Simulation summary

Task: estimate the r2SCAN+rVV10 result for amorphous Hf40Y28Ta27La5 oxide (remark: a learned potential made the glass).
Answer: electronic dielectric constant 4.31 and static dielectric constant 20.9

Q: What does r2SCAN+rVV10 give for amorphous Ta82Al18 oxide (remark: a learned potential made the glass)?
A: The electronic dielectric constant is 3.99 and the static dielectric constant is 17.7.

Task: estimate the r2SCAN+rVV10 result for amorphous Si0.72Al0.28O0.99N0.58 (remark: a learned potential made the glass).
Answer: electronic dielectric constant 2.98 and static dielectric constant 6.73

Q: What does r2SCAN+rVV10 give for amorphous In80Sn20 oxide (remark: a learned potential made the glass)?
A: The electronic dielectric constant is 4.49 and the static dielectric constant is 16.4.

Q: What does r2SCAN+rVV10 give for amorphous Hf58Y33Si9 oxynitride with 22% N (remark: a learned potential made the glass)?
A: The electronic dielectric constant is 4.64 and the static dielectric constant is 21.0.

Q: What does r2SCAN+rVV10 give for amorphous silicon lanthanum aluminum oxide (Si0.6La0.24Al0.16O1.8) (remark: a learned potential made the glass)?
A: The electronic dielectric constant is 2.76 and the static dielectric constant is 8.97.

Task: estimate the r2SCAN+rVV10 result for amorphous hafnium yttrium strontium oxide (Hf0.7Y0.22Sr0.08O1.81) (remark: a learned potential made the glass).
Answer: electronic dielectric constant 4.15 and static dielectric constant 20.5

Task: estimate the r2SCAN+rVV10 result for amorphous lutetium zirconium tantalum oxide (Lu0.48Zr0.45Ta0.07O1.795) (remark: a learned potential made the glass).
Answer: electronic dielectric constant 4.22 and static dielectric constant 19.5

Q: What does r2SCAN+rVV10 give for a-Hf24.2Al16.8O30.1N28.9 (remark: a learned potential made the glass)?
A: The electronic dielectric constant is 5.17 and the static dielectric constant is 19.3.

Task: estimate the r2SCAN+rVV10 result for a-Se-Ge-As-S (27 at.% Ge, 23 at.% As and 6 at.% S, balance Se) (remark: a learned potential made the glass).
Answer: electronic dielectric constant 7.83 and static dielectric constant 11.1

Q: What does r2SCAN+rVV10 give for a-La23.4Si14.3Al2O47.7N12.7 (remark: a learned potential made the glass)?
A: The electronic dielectric constant is 3.95 and the static dielectric constant is 20.0.

Task: estimate the r2SCAN+rVV10 result for amorphous hafnium strontium oxide (Hf0.67Sr0.33O1.67) (remark: a learned potential made the glass).
Answer: electronic dielectric constant 3.84 and static dielectric constant 17.1

Q: What does r2SCAN+rVV10 give for amorphous hafnium lanthanum zirconium oxide (Hf0.53La0.38Zr0.09O1.81) (remark: a learned potential made the glass)?
A: The electronic dielectric constant is 4.29 and the static dielectric constant is 23.8.

Task: estimate the r2SCAN+rVV10 result for amorphous B45Si32Zr23 oxynitride with 20% N (remark: a learned potential made the glass).
Answer: electronic dielectric constant 3.14 and static dielectric constant 8.21

Q: What does r2SCAN+rVV10 give for a-Se-As-Ga-Ge (23 at.% As, 23 at.% Ga and 21 at.% Ge, balance Se) (remark: a learned potential made the glass)?
A: The electronic dielectric constant is 12.0 and the static dielectric constant is 17.3.

Task: estimate the r2SCAN+rVV10 result for amorphous aluminum titanium strontium oxide (Al0.65Ti0.19Sr0.16O1.515) (remark: a learned potential made the glass).
Answer: electronic dielectric constant 3.21 and static dielectric constant 11.4